Q: What does r2SCAN+rVV10 give for Cs₂NaLuBi₂ (Ibam)?
A: The V/N is 41.8 Å³ per atom.

Q: What does r2SCAN+rVV10 give for Rb6OSe2 (P-3m1)?
A: The energy separation between the two highest valence bands is 0.00 eV.